According to GGA-PBE, ordered Hf<sub>0.75</sub>Zr<sub>0.25</sub>O<sub>2</sub> (space group P-4m2) (-2.4% biaxial strain in the (001) plane) has an E<sub>strain</sub> of 24.19 meV/atom and a mean in-plane normal stress in the tension-positive convention of -14.41 GPa.